DFT results

We ran r2SCAN on nickel aluminum phosphide (Ni5AlP2) [Immm, No. 71] and found that its bulk elastic modulus is 181 GPa.